Compound & Symmetry & Functional & Sizes of spin moments (with spin-orbit coupling, Ce) [μB] \\
\hline
CeThNi2Ge2 & P-3m1 & r²SCAN & 0.45 \\